DFT results

compound & space group & theory & result \\
\hline
orthorhombic GeHfNb$_{2}$Si$_{2}$Zr$_{3}$ & Amm2 & r²SCAN & crystallographic density D$_{x}$ 7.559 g/cm^3; average nearest-neighbour interatomic distance 2.728 Å; a-axis length 3.703 Å; lattice constant b 12.54 Å; cell parameter along the c axis 7.254 Å; mean Hf–neighbor distance (11 nearest neighbors) 3.033 Å \\
monoclinic C$_{4}$CaCdN$_{4}$S$_{4}$ & C2 & r²SCAN & crystallographic density D$_{x}$ 2.340 g/cm^3; average nearest-neighbour interatomic distance 1.479 Å; a-axis length 13.99 Å; lattice constant b 5.533 Å; cell parameter along the c axis 7.137 Å; ∠(a, c) of the conventional cell 98.83 ° \\
tetragonal Nb$_{3}$Ni$_{4}$Ti & I4mm & r²SCAN & crystallographic density D$_{x}$ 8.268 g/cm^3; average nearest-neighbour interatomic distance 2.556 Å; a-axis length 4.416 Å; cell parameter along the c axis 11.56 Å; mean Ti–neighbor distance (14 nearest neighbors) 2.854 Å; mean Nb–neighbor distance (14 nearest neighbors) 2.860 Å \\
PbSn5Se2S4 & C2 & GGA-PBEsol & crystallographic density D$_{x}$ 6.051 g/cm^3; average nearest-neighbour interatomic distance 2.881 Å; a-axis length 7.153 Å; lattice constant b 12.37 Å; cell parameter along the c axis 7.153 Å; ∠(a, c) of the conventional cell 109.6 ° \\